Computed values

Zr(NEtMe)4 adsorbed on amorphous SiO2 with 4.1 OH per nm², coverage 0.69 per nm², intact | r²SCAN+rVV10 (remark: one small patch, and a learned potential made the glass; the surface is metastable, as it has a lower form; at best metastable, as a reacted form is lower in r2SCAN+rVV10) | q_ads (Bader, net): 0.21 e | vacuum level shift ΔE_vac due to adsorption: -0.91 eV
SiCl3 adsorbed on Ni/Si-terminated NiSi(111) | rev-vdW-DF2 | total net Bader charge summed over the adsorbate atoms: -0.28 e | work-function difference between the surface with and without the adsorbate, one adsorbate per 1.16 nm²: 0.30 eV | highest harmonic vibrational frequency of the adsorbate: 537 cm^-1
CH2CH2OH on CO-precovered Rh(111) (9.9 CO/nm²), cell cross-section 1.01 nm^2 | rev-vdW-DF2 | total net Bader charge summed over the adsorbate atoms: 0.11 e | adsorption-induced work function change: -0.42 eV | highest harmonic vibrational frequency of the adsorbate: 3425 cm^-1
CCCHO on Mo(111) | rev-vdW-DF2 | total net Bader charge summed over the adsorbate atoms: -2.28 e | work-function difference between the surface with and without the adsorbate, one adsorbate per 1.2 nm²: -0.01 eV | highest harmonic vibrational frequency of the adsorbate: 2972 cm^-1
C(CCH)CHCH(O)CHCH ring adsorbed on Ru(10-11) | rev-vdW-DF2 | total net Bader charge summed over the adsorbate atoms: -1.38 e | work-function difference between the surface with and without the adsorbate, one adsorbate per 0.93 nm²: -0.86 eV | highest harmonic vibrational frequency of the adsorbate: 3051 cm^-1
AlMe3 adsorbed on bare rutile TiO2(110), adsorbed as the whole molecule, 0.87 per square nanometre | r²SCAN+rVV10 (remark: partly dissociated, with a bond stretched by over 18%; at best metastable, as a reacted form is lower in r2SCAN+rVV10) | q_ads (Bader, net): 0.35 e | vacuum level shift ΔE_vac due to adsorption: -0.16 eV
AlCl3 adsorbate on hexagonal La2O3(0001) bearing 10.0 OH per nm² from hydroxylation, adsorbed as the whole molecule, 0.83 per square nanometre | r²SCAN+rVV10 (remark: partly dissociated, with a bond stretched by over 18%; one of several forms of this termination; the surface is metastable, as it has a lower form; a bond of the surface opens) | q_ads (Bader, net): 0.08 e | vacuum level shift ΔE_vac due to adsorption: 2.20 eV
InCl3 adsorbed on bare wurtzite ZnO(10-10), coverage 0.75 per nm², intact | r²SCAN+rVV10 | q_ads (Bader, net): 0.00 e | vacuum level shift ΔE_vac due to adsorption: 0.18 eV
trimethyl(pyrrolidino)silane adsorbed on bare Co(0001), adsorbed as the whole molecule, 0.68 per square nanometre | r²SCAN+rVV10 (remark: at best metastable, as a reacted form is lower in r2SCAN+rVV10) | q_ads (Bader, net): 0.00 e | work function change upon adsorption: -1.13 eV | adsorbate magnetic moment, Hirshfeld spin analysis, magnitude: 0.06 μ_B
cyclo[C(CH3)(SiCl)CHCHCHCH] adsorbed on Sc/Si-terminated ScSi(010) (axes c < a < b) | rev-vdW-DF2 (remark: some starts fell apart, so it may be short-lived) | total net Bader charge summed over the adsorbate atoms: -1.67 e | work-function difference between the surface with and without the adsorbate, one adsorbate per 1.16 nm²: 0.63 eV | highest harmonic vibrational frequency of the adsorbate: 3087 cm^-1
BMe3 adsorbed on fluorinated monoclinic HfO2(-111), with 18.3 F per nm², adsorbed as the whole molecule, 0.76 per square nanometre | r²SCAN+rVV10 (remark: the surface is metastable, as it has a lower form) | q_ads (Bader, net): 0.03 e | vacuum level shift ΔE_vac due to adsorption: -0.11 eV
tmm adsorbed on N-terminated ε-TaN(10-11), tmm: trimethylenemethane | rev-vdW-DF2 | total net Bader charge summed over the adsorbate atoms: -0.90 e | work-function difference between the surface with and without the adsorbate, one adsorbate per 1.12 nm²: -0.18 eV | highest harmonic vibrational frequency of the adsorbate: 3120 cm^-1
acetylacetone (enol) adsorbed on a free monolayer of MoS2, coverage 0.72 per nm², intact | r²SCAN+rVV10 | q_ads (Bader, net): 0.00 e | vacuum level shift ΔE_vac due to adsorption: -0.22 eV
dicobalt hexacarbonyl tert-butylacetylene adsorbed on Ir(111), with a quarter layer of O in fcc hollows (2×2), coverage 0.98 per nm², intact | r²SCAN+rVV10 (remark: at best metastable, as a reacted form is lower in r2SCAN+rVV10) | q_ads (Bader, net): 0.20 e | work function change upon adsorption: -1.04 eV
Si-terminated MoSi2(10-11) slab (hexagonal bulk structure) with SiFN(CH3)2 adsorbed | rev-vdW-DF2 | total net Bader charge summed over the adsorbate atoms: -0.40 e | work-function difference between the surface with and without the adsorbate, one adsorbate per 1.07 nm²: -0.67 eV | highest harmonic vibrational frequency of the adsorbate: 3028 cm^-1
H2/α-Al2O3(0001) adsorption system, bare surface, adsorbed as the whole molecule, 0.73 per square nanometre | r²SCAN+rVV10 | q_ads (Bader, net): 0.00 e | vacuum level shift ΔE_vac due to adsorption: -0.22 eV